First-principles data

ordered Mg0.4Zn0.6Se0.8Te0.2 in R3m, uniaxially strained by -1.2% along [1-100]
functional: HSE06
a: 4.124 Å
c: 51.62 Å
volumetric mass density: 4.473 g/cm^3
average nearest-neighbor distance: 2.512 Å
minimum distance from Se to its nearest neighbors: 2.465 Å
distance from Se to its farthest first-shell neighbor: 2.575 Å

wurtzite cadmium(II) selenide in P6_3mc, at 2 GPa
functional: r²SCAN
change in cell volume: -3.476 %

Cd2Mg3ZnS2Se4 in P1
functional: HSE06
average distance from Mg to its 4 nearest neighbors: 2.539 Å

AgIn2AsS2 in I-4m2
functional: PBEsol+D3
lowest ω_opt(Γ) (< 0 if imaginary): 36.12 cm^-1

ordered TiNb0.5Ta1.5N3 in R3, keeping the Ti2NbMo3N6 lattice
functional: HSE06
calculated E_gap: 0.0 eV

hafnium(IV) oxide in Pa-3
functional: OFR2
calculated direct gap Eg,dir: 4.519 eV
expt.: HfO2 (phase not stated): smallest direct gap 5.9 eV

half-Heusler NbRuSb, under biaxial strain of -3.6% in the (001) plane, other dimensions fixed
functional: HSEsol
calculated E_gap: 0.8 eV

Al6P2AsSb3 in P3m1
functional: PBEsol
lowest ω_opt(Γ) (< 0 if imaginary): 35.45 cm^-1

TlCdAsCl6 in P312, on the lattice of TlCdSbCl6
functional: r²SCAN
remark: without LO-TO splitting
highest Γ-point phonon frequency: 248 cm^-1

Sc2GeSe in R-3m, +2.25% shear strain between [0001] and [1-100]
functional: HSE06
lowest ω_opt(Γ) (< 0 if imaginary): 137.1 cm^-1

MgIn2 in Cmmm
functional: revTPSS
remark: doubtful: it includes the strain energy of another functional's geometry
formation energy: 0.0 eV atom⁻¹

MoGaSb in I4mm
functional: PBEsol
lowest ω_opt(Γ) (< 0 if imaginary): 168.4 cm^-1

ordered HgMnS1.5Te0.5 in Pm
functional: HSEsol
calculated E_gap: 0.6 eV

Fe3Sn2Pb in P-6m2
functional: PBEsol
magnetic moment per atom: 0.9 Bohr magnetons per atom

FeGaGe in F-43m
functional: HISS
calculated E_gap: 0.0 eV

ordered Ge0.8Sn0.2S0.6Se0.4 in Imm2
functional: PBEsol
formation energy: -0.3 eV atom⁻¹

RbLiSnCl6 in P312
functional: r²SCAN
remark: without LO-TO splitting
highest Γ-point phonon frequency: 320 cm^-1

NaCuSe in P63/mmc
functional: r²SCAN
formation energy: -0.7 eV atom⁻¹

Al3PAs2 in Imm2, at 4 GPa
functional: PBEsol
remark: without LO-TO splitting
highest Γ-point phonon frequency: 445 cm^-1

YScCuNi in F-43m, keeping the YScIrNi lattice
functional: SCAN
calculated E_gap: 0.0 eV

InB3As2Sb2 in P-4m2
functional: PBEsol
V/N: 19 Å³/atom

BaAg3Si in I4mm
functional: PET-OMAD-S (machine-learned potential)
bulk modulus B: 65 GPa

Ag2AsPN4 in I-4
functional: HSE06
V/N: 12 Å³/atom

MnRu2As in Fm-3m
functional: SevenNet-0 (machine-learned potential)
V/N: 14 Å³/atom